Simulation summary

At the r2SCAN+rVV10 level, free-standing ZrO2(111) (cubic P-43m parent phase, thickness of 5 cation layers) (each face losing 2 O per 45 Å² and gaining 2 F for every O lost) (remark: not checked against measurements; the film left that phase as it relaxed, and what it became depends on the search) shows a mean bond distance from surface O to its 4 nearest-neighbor cations of 2.27 Å and a mean net Bader charge of surface O coordinated to 4 metal atoms of -1.35 e.
At the r2SCAN+rVV10 level, a freestanding (0001)-oriented film of wurtzite ZnO (P63mc, 4 cation layers thick) (2×2 supercell, 2 OH⁻ adsorbed on the positive surface and as many H⁺ on the negative surface per 36 Å² cell) (remark: not checked against measurements) shows an average M–O_4c bond length on the positive polar face of 1.98 Å, a mean QTAIM charge of O with 4 nearest-neighbour cations at the polarisation's positive face of -1.26 e, an average M–(μ_3-OH) bond length at the P+ surface of 2.17 Å and a Bader charge averaged over OH species bonded to 3 cations at the surface with positive bound charge of -0.70 e.
At the r2SCAN+rVV10 level, a polar o-phase (Pca21) Hf0.5Zr0.5O2 (111) film with 5 layers of metal ions and vacuum on both sides (polar axis c, Hf and Zr in alternate planes, with 1 × (O replaced by N on the positive face and O replaced by F on the negative face) per 45 Å² cell) (remark: not checked against measurements) shows an average bond length of 4-fold coordinated O at the negative polar surface of 2.18 Å and an average net Bader charge of O with 4 cation neighbors at the P− surface of -1.33 e.
According to r2SCAN+rVV10, a polar o-phase (Pca21) HfO2 (001) film with 6 layers of metal ions and vacuum on both sides (P ∥ c, Cl⁻(ads) on the P+ face and H⁺(ads) on the P− face, 1 of each per 26 Å² cell) (remark: not checked against measurements) has an average M–O_4c bond length on the positive polar face of 2.18 Å and a mean QTAIM charge of O with 4 nearest-neighbour cations at the polarisation's positive face of -1.35 e.